formula & symmetry & case & theory & DOS near E$_{F}$ (about ±0.2 eV) [states/eV per atom] \\
\hline
titanium molybdenum carbide TiMoC & P3m1 & (11-20) facet, 4.5 Å thick film & DFT (PBE) & 0.855 \\